The ligand transfer F* + MoO2Cl2 → Cl* + MoO2FCl, which hands Cl to a top Zn atom (originally bonded to 4 F and 1 O) on fluorinated wurtzite ZnO(10-10), with 11.9 F per nm² (1.34 nm² cell) was studied in RPBE//r2SCAN+rVV10 (remark: not checked against measurements; the surface is metastable, as it has a lower form), where its relative energy of the most stable bound configuration found, referenced to the separated reactants equals 0.11 eV.
an O vacancy in amorphous In2O3 (in cells of 150 atoms) (mean over sites) was studied in HISS + transition-state theory with r2SCAN prefactors (remark: a learned potential made the glass; not checked against measurements; leaves out hops that are too fast for the theory, which lowers the mean), where its log10 vacancy hopping rate [s⁻¹], lowest-Ea jump, charge +2, 100 °C equals 3.6, its log10 vacancy hopping rate [s⁻¹], lowest-Ea jump, charge +2, 250 °C equals 6.3 and its log10 vacancy hopping rate [s⁻¹], lowest-Ea jump, charge +2, 400 °C equals 7.7.